DFT results

Task: estimate the hybrid DFT (HSE06) result for Pt on Zr's site in monoclinic ZrO2 in P21/c (charge -3, spin 1/2, about C1 symmetry, nucleus: O with 4 Zr at 2.10 to 2.30 Å, 4.63 Å from the atom with the most spin) (remark: this charge is never the stable one).
Answer: smallest-magnitude principal value of the ¹⁷O hyperfine tensor -3.24 MHz, ¹⁷O HFC principal value Aii (second largest in magnitude) -3.26 MHz, principal component of A(¹⁷O) with the largest absolute value -6.57 MHz and core spin-polarisation contribution to A_iso(¹⁷O) 0.76 MHz

Q: What does hybrid DFT (HSE06) give for Pd_Ga in monoclinic Ga2O3 (charge -1, spin 1, on the Ga site with 6 O at a mean 2.00 Å, about Cs symmetry, nucleus: O with 2 Ga at 1.79 Å and 1 Pd at 2.12 Å, 2.12 Å from the atom with the most spin)?
A: The smallest-magnitude principal value of the ¹⁷O hyperfine tensor is -41.5 MHz, the ¹⁷O HFC principal value Aii (second largest in magnitude) is -41.6 MHz, the principal component of A(¹⁷O) with the largest absolute value is -59.4 MHz and the core spin-polarisation contribution to A_iso(¹⁷O) is 3.74 MHz.

Task: estimate the hybrid DFT (HSE06) result for W_Sn in rutile SnO2 (charge +1, spin 1/2, about D2h symmetry, nucleus: O with 3 Sn at 2.06 Å, 3.61 Å from the atom with the most spin, mean of 4 alike) (remark: sensitive to the k-mesh).
Answer: smallest-magnitude principal value of the ¹⁷O hyperfine tensor -0.64 MHz, ¹⁷O HFC principal value Aii (second largest in magnitude) -1.25 MHz, principal component of A(¹⁷O) with the largest absolute value -1.38 MHz and core spin-polarisation contribution to A_iso(¹⁷O) 0.02 MHz

Q: What does hybrid DFT (HSE06) give for Bi on Hf's site in HfSiO4 in I41/amd (charge 0, spin 1/2, about D2d symmetry, nucleus: O with 1 Si at 1.63 Å, 1 Hf at 2.20 Å and 1 Bi at 2.21 Å, 2.21 Å from the atom with the most spin, mean of 4 alike)?
A: The smallest-magnitude principal value of the ¹⁷O hyperfine tensor is -47.6 MHz, the ¹⁷O HFC principal value Aii (second largest in magnitude) is -47.7 MHz, the principal component of A(¹⁷O) with the largest absolute value is -97.7 MHz and the core spin-polarisation contribution to A_iso(¹⁷O) is 13.2 MHz.

Task: estimate the hybrid DFT (HSE06) result for W_Hf-Sc_Hf in monoclinic HfO2 in P21/c (charge 0, spin 1/2, about C1 symmetry, nucleus: O with 1 W at 1.92 Å and 2 Hf at 2.15 to 2.18 Å, 1.92 Å from the atom with the most spin).
Answer: smallest-magnitude principal value of the ¹⁷O hyperfine tensor 6.57 MHz, ¹⁷O HFC principal value Aii (second largest in magnitude) -7.98 MHz, principal component of A(¹⁷O) with the largest absolute value 12.0 MHz and core spin-polarisation contribution to A_iso(¹⁷O) 0.76 MHz

Task: estimate the hybrid DFT (HSE06) result for N_O-La_Zr in zircon (ZrSiO4) (charge 0, spin 1, about Cs symmetry, nucleus: O with 1 Si at 1.63 Å and 2 Zr at 2.15 to 2.30 Å, 2.59 Å from the atom with the most spin, mean of 2 alike) (remark: the ground state is unsure).
Answer: smallest-magnitude principal value of the ¹⁷O hyperfine tensor -2.58 MHz, ¹⁷O HFC principal value Aii (second largest in magnitude) -2.72 MHz, principal component of A(¹⁷O) with the largest absolute value -20.8 MHz and core spin-polarisation contribution to A_iso(¹⁷O) 4.76 MHz

Task: estimate the hybrid DFT (HSE06) result for Na_Mg-Ga_Mg in MgO in Fm-3m (charge -1, spin 1/2, about C2v symmetry, nucleus: O with 5 Mg at 2.03 to 2.10 Å and 1 Ga at 2.29 Å, 2.29 Å from the atom with the most spin, mean of 2 alike) (remark: this charge is never the stable one).
Answer: smallest-magnitude principal value of the ¹⁷O hyperfine tensor -110 MHz, ¹⁷O HFC principal value Aii (second largest in magnitude) -110 MHz, principal component of A(¹⁷O) with the largest absolute value -143 MHz and core spin-polarisation contribution to A_iso(¹⁷O) 6.79 MHz

Task: estimate the hybrid DFT (HSE06) result for Li on Zn's site next to Li on Zn's site in wurtzite ZnO in P63mc (charge -1, spin 1/2, about C1 symmetry, nucleus: O with 4 Zn at 1.95 to 1.99 Å, 3.06 Å from the atom with the most spin).
Answer: smallest-magnitude principal value of the ¹⁷O hyperfine tensor 1.49 MHz, ¹⁷O HFC principal value Aii (second largest in magnitude) 1.60 MHz, principal component of A(¹⁷O) with the largest absolute value -11.0 MHz and core spin-polarisation contribution to A_iso(¹⁷O) 3.39 MHz